Simulation summary

amorphous In-Zn-O with In:Zn = 1:3, O atom (bonded to 4 Zn; 3.96 Å from the defect) at an O vacancy (charge 0; the missing O was bonded to 4 Zn; nearest metals Zn at 1.2 Å, Zn at 1.5 Å, Zn at 2.6 Å, Zn at 3.0 Å and Zn at 3.0 Å) by HSE06 on r2SCAN geometries (remark: such values missed their lab check; a learned potential made the glass; it may ionize in a larger cell; includes a lasting rearrangement of the glass) -> C_Q(¹⁷O) -1.69 MHz
single Mo adatom at a close-packed step on vicinal Ta(110) by transition-state theory on r2SCAN+rVV10 with PBEsol's prefactor (remark: this method missed its lab check on barriers; the slab's magnetism may be an artefact) -> Γ_edge per path for hops along the step foot at 25 °C 2900 s⁻¹, Γ_edge per path for hops along the step foot at 100 °C 180000 s⁻¹, Γ_edge per path for hops along the step foot at 250 °C 1.9e+07 s⁻¹, Γ_edge per path for hops along the step foot at 400 °C 2.5e+08 s⁻¹
B1 magnesia, Au-for-Mg substitution (AuMg), net spin 1 μB at charge 0 and 0 μB at charge -1 by DD-r2SCAN -> offset ΔQ of the potential energy curve minima for charge states 0 and -1 1.73 amu^½ Å, largest single-atom relaxation between charge states 0 and -1 0.15 Å
bixbyite indium sesquioxide, C interstitial defect (C_i), charge +4, no free-carrier scattering, 1e20 defects/cm³ by PBEsol (partly with r2SCAN force constants) + T-matrix and Boltzmann transport (remark: the same calculation in r2SCAN missed its lab check on dopants that give free carriers; the defect's scattering is probably a little low) -> reduction in lattice thermal conductivity at room temperature 37 %, Δ(1/κ) at room temperature 46 m K/kW
amorphous In-Ga-O with In:Ga = 1:5, O vacancy (charge +1; the missing O was bonded to 3 Ga; nearest metals Ga at 1.9 Å, Ga at 2.0 Å, Ga at 2.4 Å, Ga at 2.9 Å and In at 3.7 Å) by LAK on r2SCAN geometries (remark: not checked against measurements; a learned potential made the glass; this form is never the stable one in HSE06) -> rms EPR linewidth ΔB_rms (whole pattern, In, Ga and H hyperfine structure) 58.0 mT, RMS field spread σB of the whole In, Ga and H EPR hyperfine pattern about its center of gravity (largest single-nucleus contribution excluded) 25.7 mT, participation ratio P of the spin distribution (~180-atom cell, whole cell = 1) 0.047
clean Mo(100) + 5.1 F/nm², recoil ejection of Mo from the surface, kick along the outward normal to the Mo atom, which has 9 Mo-Mo and 1 Mo-F bonds to the surface and lies 1.48 Å below the highest atom, 0.79 nm² cell at 0 K, one trajectory after a recoil of 7.082 eV by r2SCAN molecular dynamics -> sphere-integrated magnetic moment on the Mo after 178.55 fs 4.51 μ_B, sphere-integrated magnetic moment on the Mo after 230.73 fs 4.54 μ_B
Mg-substituted polar orthorhombic ZrO2 with Mg on 6.25% of cation sites and 3.12% of the O sites vacant to compensate it, clamped to the polar phase's (111) plane at +2% biaxial strain, in its own lowest orientation, one quasi-random Zr30Mg2O62 cell by DFT (PBEsol) (remark: not checked against measurements; the best-oriented polar phase is strongly distorted) -> short lattice constant of the pseudocubic cell 5.084 Å, intermediate pseudocubic lattice parameter 5.115 Å, maximum pseudocubic lattice parameter 5.244 Å
GaAl7N8 (Cm), Ir-for-Al substitution (IrAl), an ordered alloy, on the 4b site with 4 N neighbours at a mean 1.89 Å by r2SCAN meta-GGA -> nearest-neighbour Ir–N distance, charge state +2 1.94 Å, Ir displacement from the ideal lattice site, charge state +2 0.16 Å, nearest-neighbour Ir–N distance, charge state +1 2.00 Å, Ir displacement from the ideal lattice site, charge state +1 0.19 Å, nearest-neighbour Ir–N distance, charge state 0 2.06 Å, Ir displacement from the ideal lattice site, charge state 0 0.13 Å